Computed values

WC run on PbBi₂O₆ (No. 162) (remark: without LO-TO splitting) finished: highest phonon wavenumber at q = 0 (without LO–TO splitting) = 514 cm-1